Computed values

Task: estimate the HSE06 result for vanadium (V, which isn't a vacancy) on Si's site in diamond cubic Si [Fd-3m] (in its lowest form at each charge) (remark: the spin is unsure).
Answer: lowest eigenvalue of the elastic dipole tensor in charge state 0 (positive for lattice expansion) 2.8 eV, median of the three elastic dipole tensor eigenvalues for the defect with charge 0 (positive when the crystal tends to expand) 2.8 eV and highest principal component of the elastic dipole tensor, P_max (charge state 0, positive for expansion of the host) 5.4 eV

Q: What does LDA give for Hf-substituted anatase TiO2 (2 Hf on Ti sites per 8 formula units) (one special quasirandom structure, stress-free, space group C2/m, axes of the ideal anatase cell ordered a ≤ b) (remark: the same calculation in r2SCAN+rVV10 missed its lab check; functionals give different space groups)?
A: The soft TO mode frequency for E ∥ a is 116 cm^-1, the ω_soft (E ∥ b) is 53 cm^-1, the soft-mode frequency along the c axis is 317 cm^-1, the relative contribution of the soft mode to the lattice dielectric constant along a is 0.53, the proportion of the ionic dielectric response along b arising from the soft phonon is 0.10 and the Δε_soft/ε_ion along c is 0.55.

Q: What does scalar-relativistic Hartree-Fock give for the Li–Kr pair (neutral atoms, isolated) (lowest electronic state found, relative to the separated-atom limit) (remark: not checked against measurements)?
A: The two-body interaction energy at 2.4 Å separation is 0.404 eV, the two-body interaction energy at 2.6 Å separation is 0.298 eV, the two-body interaction energy at 2.8 Å separation is 0.235 eV, the two-body interaction energy at 3 Å separation is 0.189 eV and the two-body interaction energy at 3.25 Å separation is 0.142 eV.

Task: estimate the r2SCAN+rVV10 result for the band of the rock of CH3 bonded to C (the 2nd highest in wavenumber of 4 such; 3 modes per cell) at the reacting site after the step N-H* + Hf(NEtMe)4 → N-Hf(NEtMe)3* + HNEtMe on low-cristobalite SiO2(101) (NH2 coverage: 4.9 nm⁻²) (1.6 nm² supercell) (remark: such values missed their lab check in r2SCAN+rVV10; one of several forms of this termination; the product may have lower forms).
Answer: intensity-weighted band centre (harmonic) 1072 cm^-1

Q: What does r2SCAN + T-matrix and Boltzmann transport give for a N_C center in 3C-SiC [F-43m, no. 216] (net charge +1 per defect, number density 1 x 10^20/cm^3, scattering by free charge carriers excluded) (remark: this method missed its lab check on dopants that give free carriers; the change in the bonds probably reaches beyond the atoms calculated)?
A: The κ_lat at 300 K with the defects modeled as pure mass disorder is 504 W/(m·K).

Task: estimate the rev-vdW-DF2 result for gaseous TiC10H27N3Si, the monomer of Ti2(C6H15NSi)2(NMe2)4 (C6H15NSi has SMILES CC[Si]([N-2])(CC)CC) (from the crystal with space group P21/c, 2 formula units per primitive cell).
Answer: total dipole moment μ_tot 3.35 D

Task: estimate the scalar-relativistic r2SCAN result for the Zr–La pair (neutral atoms, isolated) (lowest electronic state found, relative to the separated-atom limit) (remark: not checked against measurements).
Answer: two-body interaction energy at 0.8 Å separation 627.6 eV, two-body interaction energy at 0.9 Å separation 399.4 eV and two-body interaction energy at 1 Å separation 262.4 eV

Task: estimate the r2SCAN+rVV10 result for Al–Ce co-doped polar o-phase HfO2 (Pca2_1) with Al on 6.25% and Ce on 3.12% of cation sites, compensated by vacancies on 1.56% of O sites (zero stress, single Hf29Al2CeO63 SQS, single domain, axis 1 ∥ long axis, axis 3 ∥ P (fluorite reference)) (remark: not checked against measurements).
Answer: elastic tensor component C11 357 GPa, elastic tensor component C22 398 GPa, elastic tensor component C33 385 GPa, elastic tensor component C23 133 GPa, elastic tensor component C13 112 GPa and elastic tensor component C12 145 GPa

Task: estimate the r2SCAN result for a P_i center in orthorhombic NiSi [Pnma, no. 62] (P_Ni plus the kicked-out Ni atom, p_PH3 = p_H2 = 1 bar, competing compounds not considered) (remark: not checked against measurements).
Answer: base-10 logarithm of the solid solubility of phosphorus at 100 °C in atoms per matrix atom -36.2, base-10 logarithm of the solid solubility of phosphorus at 400 °C in atoms per matrix atom -19.9 and base-10 logarithm of the solid solubility of phosphorus at 800 °C in atoms per matrix atom -12.2

Task: estimate the ωB97M-V//r2SCAN+rVV10 result for the reaction O-H* + GaMe3 → O-GaMe2* + CH4 (GaMe3 = trimethylgallium) on amorphous HfO2 with 6.7×10¹⁴ OH/cm² (1.19 nm² surface unit cell) (remark: not checked against measurements; one patch of a glass that a learned potential made).
Answer: reaction energy before product desorption, relative to the separated reactants -2.31 eV, overall reaction energy, separated reactants to separated products -2.09 eV and energy required to desorb the gaseous product 0.22 eV

Q: What does r2SCAN+rVV10 give for the reaction F* + H* → HF (ligand's removal by adsorbed hydrogen; following HF → F* + H*) on Cu(111) clean surface (surface cell area 0.88 nm²) (remark: not checked against measurements)?
A: The ΔE to the non-interacting products (reaction energy) is 0.74 eV, the energy change of reaction up to the adsorbed products is 0.54 eV and the energy of desorption of the gaseous product is 0.20 eV.

Task: estimate the DD-PBE0 on HSE06 geometries result for P on Ge's site next to a vacancy of Si in zinc-blende SiGe [F-43m] (an ordered alloy, charge -2, spin 1/2, about Cs symmetry, nucleus: Ge with 4 Si at 2.41 to 2.44 Å, 4.19 Å from the atom with the most spin, mean of 2 alike) (remark: rough, as it's sensitive to the k-mesh; the isotropic part lacks core polarization).
Answer: isotropic hyperfine coupling A_iso of the ⁷³Ge nucleus -9.43 MHz and ⁷³Ge axial hyperfine parameter b (defined by A∥ = a + 2b) -1.63 MHz

Q: What does rev-vdW-DF2//r2SCAN+rVV10 give for the reaction SiMe3* → SiMe2* + Me* (further dissociation; following SiMe3(NMe2) → SiMe3* + NMe2*; the grafted Si is bonded to three Mo of the surface) on Mo(110) clean surface (surface cell area 1.12 nm²) (remark: not checked against measurements)?
A: The net energy change on reaction, ΔE is 0.08 eV and the ΔE to the best-site product found is -0.27 eV.

Q: What does PBEsol + Boltzmann transport with a constant mean free path give for hexagonal HfPdGa [P-62c, no. 190] (geometry optimized at the r²SCAN level) (remark: not checked against measurements)?
A: The [ρ(B) − ρ(0)]/ρ(0) (orbital, B ⊥ J, mean of three axes, Bλ = 100 T nm) is 2.2 %, the [ρ(B) − ρ(0)]/ρ(0) (orbital, B ⊥ J, mean of three axes, Bλ = 1000 T nm) is 57 %, the three-axis-averaged longitudinal orbital magnetoresistance at Bλ = 100 T·nm is 1.1 % and the three-axis-averaged longitudinal orbital magnetoresistance at Bλ = 1000 T·nm is 28 %.

Q: What does PBEsol give for the band of the bend of NH bonded to two Si (the highest in wavenumber of 3 such; one mode per cell) on Si3N4 (amorphous, surface NH2: 4.3 nm⁻², surface NH: 4.3 nm⁻²) (1.2 nm² supercell) (remark: such values missed their lab check in r2SCAN+rVV10; one small patch, and a learned potential made the glass)?
A: The harm. freq. is 1138 cm^-1.

Q: What does r2SCAN with HSE06 band edges give for a B_i center in wurtzite ZnO (remark: a lower state may be missing; a further charge may be stable)?
A: The highest thermodynamically stable charge state is 3 e and the lowest stable charge state is 2 e.

Task: estimate the r2SCAN result for the Σ99(771)[1-10] symmetric tilt CSL boundary in face-centred cubic Au (remark: not checked against measurements; a lower structure may exist; the work of separation may be too high; may not be converged; may depend on the cell's size).
Answer: ideal work of separation 1.75 J m⁻²

Q: What does r2SCAN give for the (Si_B–V_N) defect complex in c-BN (charge +2, atom: Si with 3 N at 1.74 Å, part of the defect) (remark: the vacancy's electrons may be shared out unevenly)?
A: The net Bader charge on Si in the ground state is 2.07 e.

Q: What does scalar-relativistic LDA give for the N–Hg pair (neutral atoms, isolated) (lowest electronic state found, relative to the separated-atom limit) (remark: not checked against measurements)?
A: The two-body interaction energy at 1.8 Å separation is 0.421 eV, the two-body interaction energy at 2 Å separation is -0.196 eV, the two-body interaction energy at 2.2 Å separation is -0.385 eV and the two-body interaction energy at 2.4 Å separation is -0.378 eV.

Task: estimate the HSE06 on r2SCAN+rVV10 geometries result for ZB GaN containing 4.17% zinc and 2.08% tantalum (cation basis) (σ = 0, single SQS configuration, Ga45Zn2TaN48) (remark: not checked against measurements).
Answer: E_VBM − E_VBM(wurtzite), aligned at the anions 0.39 eV and lowest unoccupied level relative to that of the wurtzite phase, aligned at the anions -0.21 eV

Task: estimate the ωB97M-V/C-PCM//B3LYP-D4 result for the NH3-promoted aqueous-phase hydrolysis of the Si-O linkage in the Si(OH)2F-OSi(OH)3 cluster representing SiO2 (3 additional explicit water molecules, 1 M etchant, associative mechanism) (remark: this method missed its lab check).
Answer: ΔG(separated reactants → reactant complex) at 25 °C -3.6 kJ mol⁻¹, ΔG of TS1 for Si-O bond formation at 25 °C with respect to the separate reactants 42.3 kJ mol⁻¹, Gibbs free energy of the first intermediate (adduct) relative to the separated reactants at 25 °C 41.0 kJ mol⁻¹, G(TS2, 2 H transfers) − G(separated reactants) at 25 °C 39.0 kJ mol⁻¹, ΔG of the second intermediate vs. separated reactants (adduct, 25 °C) 1.9 kJ mol⁻¹ and ΔG(TS3, Si–O cleavage) vs. separated reactants at 25 °C 43.0 kJ mol⁻¹

Task: estimate the r2SCAN-D4//ωB97X-D3(BJ) result for the gas-phase dissociative ionization e⁻ + NbO2 → NbO + O⁺ + 2 e⁻ (remark: not checked against measurements).
Answer: E_th (thermochemical, 0 K) 20.32 eV

Q: What does rev-vdW-DF2 give for Ru(chd)(CO)3 adsorbed on Ru(0001) precovered with 1.3 chd per nm² (1.59 nm² cell, chd: 1,3-cyclohexadiene) (remark: the search may have missed a lower arrangement of the layer)?
A: The total net Bader charge summed over the adsorbate atoms is -1.64 e, the change in surface work function after adsorption is -0.19 eV and the highest adsorbate normal-mode frequency (harmonic approximation) is 3096 cm^-1.

Task: estimate the PBEsol result for a Fe_Ga center in hexagonal GaN (+1 charge state with 4 unpaired e⁻) (remark: its small supercell probably lowers the symmetry; from a small supercell, whose images affect the defect strongly; sensitive to a small gap between the defect's levels).
Answer: on-site IFC of Fe (softest axis) 12.6 eV/Å², intermediate principal value of the onsite force-constant tensor Φ_ii of the iron atom 20.8 eV/Å² and on-site force constant of Fe along the stiffest direction 22.0 eV/Å²